First-principles data

r²SCAN+U predicts that FeAlF5 (Immm) has a net moment of 0.00 μB/atom.
r2SCAN gives Ca2PtO4 (P-62m) a bulk modulus of 141 GPa.
r²SCAN+U gives LiMoO2 (R-3m) a shear modulus of 37 GPa and a Young's modulus of 98 GPa.
HSE06 predicts that BeB2S4 (I-42m) has a calculated band gap of 2.67 eV.